DFT results

Hg1 Mg1 Se1 Te1 (#25), at the lattice parameters of MgMnSeTe; DFT (PBEsol); conduction-band effective mass 0.08 m_e